Calculations on Ga on Al's site near the interface of amorphous Al2O3 on amorphous InGaZnO4 (0.5 Å into the amorphous Al2O3 from interface 1, at a site bonded to 4 O) with r²SCAN (remark: one site in one model; shallow levels aren't counted) yield an equilibrium charge state over the entire bandgap of amorphous InGaZnO4 of 0.00 e.
With TASK, we obtain for near-interface Al_Ga in a-SiO2/a-InGaZnO4 (model 2) (at a depth of 4.1 Å in amorphous InGaZnO4 from interface 1) (remark: one site in one model; shallow levels aren't counted) an equilibrium charge state over the entire bandgap of amorphous InGaZnO4 of 0.00 e.